Simulation summary

According to BLYP+D3(BJ), HgO in P3221 (+3% biaxial strain in the (11-20) plane) has a strain energy per atom of 5.882 meV per atom and a mean biaxial stress (tension positive) of 1.765 GPa.

According to MACE-MPA-0 (machine-learned potential), tetragonal NPdSc₃ in I4/mcm has a lowest zone-centre optic mode frequency (negative when imaginary) of -62.31 cm-1.

At the HSE06 level, monoclinic Be₂Bi₃SbSi₂ in C2 shows an enthalpy of formation of 0.21 eV per atom.

According to r²SCAN, orthorhombic CaMg₂S₃ in Immm has an electron band mass of 0.46 m₀.

At the r²SCAN level, rhombohedral GaInPSb in R3m shows an a-axis length of 4.249 Å, a length of lattice vector c of 41.97 Å, a mass density of 5.120 g/cm^3 and a ⟨d_NN⟩ of 2.536 Å.

According to mBEEF, Sr2ZnSe2F2 in P-4m2 has a cell volume per atom of 21.3 Å³ per atom.

At the optB88-vdW level, tetragonal AgPt₂Sc in P4/mmm shows a cell volume per atom of 17.2 Å³ per atom.

At the r²SCAN level, ZrCuAg2 in I-4m2 shows an enthalpy of formation of 0.01 eV per atom.

At the PET-OMat-S (machine-learned potential) level, orthorhombic HgS₃SeZn₃ in Pmm2 shows an enthalpy of formation of -0.61 eV per atom.

At the HSE06+BSE level, cubic carbon (C) in Fd-3m (+1.2% uniaxial strain parallel to [111]) shows a n at 589 nm including e–h interaction of 2.523. Experiment gives unstrained C (diamond, Fd-3m) a refractive index of 2.417 (visible light).

At the MACE-MPA-0 (machine-learned potential) level, tetragonal Co₆MoNb in P4/mmm shows an enthalpy of formation of -0.03 eV per atom.

At the MS2 level, orthorhombic TaVW₂ in Imm2 shows a mean density of states in a window of roughly ±0.2 eV centred on E_F of 0.763 states/eV per atom and a mean Fermi speed of 5.056 10⁵ m/s.

At the r²SCAN level, rhombohedral Cu₂GaSr in R-3m shows a ρ(300 K) of 14.4 uOhm cm.

According to r²SCAN+rVV10, rhombohedral CoMoRu₄ in R3 (ε_biax = +0.8% in the (0001) plane) has a mean density of states in a window of roughly ±0.2 eV centred on E_F of 1.155 states/eV per atom, a strain energy per atom of 3.101 meV per atom and a mean biaxial stress (tension positive) of 4.641 GPa.

At the HSEsol level, CoRh3Sn8 in P422 shows a cell volume per atom of 18.5 Å³ per atom.

At the LC-ωPBE level, rhombohedral Cl₂NNa₅ in R-3m shows a theoretical VBM–CBM gap of 5.34 eV.

According to PBEsol+SOC, LaMn2Al2C in P4/mmm (remark: doubtful: the result may owe much to the strain of another method's geometry) has a mean density of states in a window of roughly ±0.4 eV centred on E_F of 0.592 states/eV per atom and a max. atomic spin moment m_s of 1.168 μB.

At the r²SCAN level, Al6WO12 in R-3 (at 4 GPa) (remark: without LO-TO splitting) shows a highest optical phonon frequency at Γ of 915 cm-1.

At the HSE06 level, orthorhombic InIr₂Y₂ in Immm (ε_biax = -1.5% in the (100) plane) (remark: without LO-TO splitting) shows a highest optical phonon frequency at Γ of 196 cm-1.

According to r²SCAN0, tetragonal PbSSeSr in P4/mmm has a theoretical smallest valence-to-conduction band gap at the same k-point of 2.280 eV.

According to BEEF-vdW, monoclinic Ba₂Ge₃Rh₂Si₃ in C2 has a cell volume per atom of 20.8 Å³ per atom.

At the r²SCAN level, tetragonal HgKLiS₂ in I-4m2 shows a cell volume per atom of 23.3 Å³ per atom.

At the PBEsol level, rhombohedral Cs₅CuSb₂ in R-3m shows an electron band mass of 0.20 m₀.

According to GFN1-xTB (tight binding), trigonal Al₃AsInP₃ in P3m1 (at the lattice parameters of InGa₃P₃As) has a lowest zone-centre optic mode frequency (negative when imaginary) of 44.33 cm-1.